When TlCr2Te4 [R-3m] is calculated with r2SCAN+rVV10, the average volume per atom is 27.1 Å³/atom.